Simulation summary

crystal; space group; theory; Voigt–Reuss–Hill shear modulus [GPa]; E_Hill [GPa]; polycrystalline Poisson's ratio ν (Hill average); theoretical Vickers hardness (Hv, empirical model) [GPa]; longitudinal sound velocity vl (polycrystalline) [km s⁻¹]
Ga3AlAs2Sb2; Cm; DFT-PBEsol; 35.24; 88.31; 0.253; 5.322; 4.570